Calculated properties

Ga diffusion in bulk fcc Au
functional: RPBE
remark: the same calculation in r2SCAN missed its lab check
migration barrier of the pair of substitutional Ga and a vacancy on Au sites: 0.30 eV